With r²SCAN, we obtain for Mo2Rh3Pt3 (space group P-6m2) an interband ε2 (0.5 eV) of 114, an interband ε2 (0.75 eV) of 63, an interband ε2 (1 eV) of 54, an interband ε2 (1.25 eV) of 46, an interband ε2 (1.5 eV) of 48 and an interband ε2 (2 eV) of 44.

Calculations on PdPtCuIn (space group Pmmm) with r²SCAN yield a colour CIELAB (L*) of 82, a colour CIELAB (a*) of -1, a colour CIELAB (b*) of 4 and a colour CIELAB (C*) of 4.

With r2SCAN+rVV10, we obtain for C23H15BrO (space group P21) a quadrupole coupling size (Br) of 544 MHz and a highest NQR line (Br) of 273 MHz.

Calculations on V6AlAs (space group Pm-3) with r²SCAN yield a volume of 13.4 Å³/atom.

Calculations on Sr4TlSn3 (space group Pmm2) with r²SCAN yield a mean Bader basin volume (Sr) of 22.8 Å³, a mean Bader basin volume (Tl) of 47.0 Å³ and a mean Bader basin volume (Sn) of 47.9 Å³.

With r²SCAN, we obtain for Ba8Au2Ge (space group Cm) a volume of 48.2 Å³/atom.

Calculations on Ni6Au2NS (space group R-3m) with r²SCAN yield an absorption of a small sphere in water (400 to 700 nm) of 16 μm²/μm³ and an absorption of a small sphere in water (700 to 1350 nm) of 7.3 μm²/μm³.

Calculations on Ba2Hg (space group I4/mmm) with r2SCAN+rVV10 yield a width of hyperbolic range of 0.00 eV and a mean interband ε2 from 800 to 2500 nm of 22.